Calculated properties

Q: What does HSE06 on r²SCAN geometries give for an additional ruthenium atom in the amorphous Sc2O3 matrix (charge state q = -1, electron chemical potential at midgap, average over the cells' most stable sites) (remark: not checked against measurements; a learned potential made the glass)?
A: The solution energy (against a free Ru atom) is -0.54 eV.

Task: estimate the r2SCAN result for a hafnium-for-tantalum substitution in TaN in P-62m, No. 189 (lowest-energy inequivalent site) (remark: not checked against measurements; may not be converged with the cell's size).
Answer: solution energy (against bulk Hf and bulk Ta) -1.50 eV

Q: What does RPBE on rescaled r²SCAN geometries give for interstitial C in NiSi in Pnma (most stable site, C taken from CH4 with release of H2) (remark: not checked against measurements)?
A: The solution energy (without zero-point energy) is 4.42 eV and the solution energy (with zero-point energy from r2SCAN) is 3.89 eV.

Task: estimate the r2SCAN result for an additional cobalt atom in an amorphous Si-rich SiN:H matrix with 13 atomic percent hydrogen (charge state q = -1, electron chemical potential at midgap, average over the cells' most stable sites) (remark: not checked against measurements; the glass is a bond-switching model).
Answer: solution energy (against bulk Co) 0.88 eV and solution energy (against a free Co atom) -3.74 eV

Task: estimate the r2SCAN result for a scandium-for-molybdenum substitution in MoP in P-6m2, No. 187 (chemical-potential range limited by precipitation of the pure elements or by vacancies forming spontaneously, without other compounds as competing phases) (remark: not checked against measurements).
Answer: solution energy (Mo-rich, Sc from bulk Sc) -0.67 eV and solution energy (P-rich, Sc from bulk Sc) -2.08 eV

Q: What does RPBE on r²SCAN geometries give for a germanium-for-titanium substitution in AlTi2C in P6_3/mmc, No. 194 (remark: not checked against measurements)?
A: The solution energy (against bulk Ge and bulk Ti) is 3.67 eV.

Task: estimate the PBEsol on r²SCAN geometries result for interstitial tin in TiSi in Pnma, No. 62 (remark: not checked against measurements; it pushes an atom of Si off its site).
Answer: solution energy (against bulk Sn) 5.53 eV

Q: What does r²SCAN+rVV10 on r²SCAN geometries give for an additional nickel atom in the amorphous SnO2 matrix (charge state q = +3, electron chemical potential at midgap, average over the cells' most stable sites) (remark: not checked against measurements; a learned potential made the glass)?
A: The solution energy (against bulk Ni) is -3.18 eV and the solution energy (against a free Ni atom) is -8.03 eV.

Task: estimate the DD-PBE0 on r²SCAN geometries result for an extra Pt atom in organosilicate glass (SiCOH) with CH2 as a quarter of its bridges (charge state q = -1, electron chemical potential at midgap, average over the cells' most stable sites) (remark: not checked against measurements; the glass is a bond-switching model).
Answer: solution energy (against a free Pt atom) -0.06 eV

Q: What does PBEsol on r²SCAN geometries give for an additional aluminum atom in the amorphous Ru37Ta37N26 matrix (geometry-optimized from the largest cavities, site average) (remark: not checked against measurements; a learned potential made the glass)?
A: The solution energy (against bulk Al) is 0.03 eV.

Q: What does r2SCAN give for interstitial nickel in Pd2Si in P-62m, No. 189 (remark: not checked against measurements; it pushes an atom of Pd off its site)?
A: The solution energy (against bulk Ni) is 0.44 eV.

Q: What does PBEsol on r²SCAN geometries give for a tungsten-for-gold substitution in Al2Au in Fm-3m, No. 225 (chemical-potential range limited by precipitation of the pure elements or by vacancies forming spontaneously, without other compounds as competing phases) (remark: not checked against measurements)?
A: The solution energy (Au-rich, W from bulk W) is 3.69 eV and the solution energy (Al-rich, W from bulk W) is 2.34 eV.

Q: What does r2SCAN give for a beryllium-for-silicon substitution in NiSi2 in Fm-3m, No. 225 (remark: not checked against measurements)?
A: The solution energy (against bulk Be and bulk Si) is -0.78 eV.

Q: What does RPBE on rescaled r²SCAN geometries give for interstitial iodine in Pd in Fm-3m, No. 225 (lowest-energy site, I referenced to HI with H2 as by-product) (remark: not checked against measurements; run without spin, though r2SCAN would give the crystal moments; the small cell strains the interstitial, raising its energy)?
A: The solution energy (without zero-point energy) is 4.17 eV and the solution energy (with zero-point energy from r2SCAN) is 4.20 eV.

Q: What does optB86b-vdW on r²SCAN geometries give for a palladium-for-molybdenum substitution in MoSi2 in I4/mmm, No. 139 (chemical-potential range limited by precipitation of the pure elements or by vacancies forming spontaneously, without other compounds as competing phases) (remark: not checked against measurements; may not be converged with the cell's size)?
A: The solution energy (Mo-rich, Pd from bulk Pd) is 2.03 eV and the solution energy (Si-rich, Pd from bulk Pd) is 0.65 eV.

Task: estimate the optB86b-vdW on r²SCAN geometries result for a magnesium-for-silicon substitution in ZrSi2 in Cmcm, No. 63 (lowest-energy inequivalent site) (remark: not checked against measurements).
Answer: solution energy (against bulk Mg and bulk Si) 0.61 eV